DFT results

PBEsol run on Mg3VRh4 (P4/mmm), (110) surface, 10.8 Å film finished: specific surface energy = 1.85 J/m^2
r2SCAN run on YCoGa (P-62m), (10-10) surface, 17.9 Å film finished: specific surface energy = 1.59 J/m^2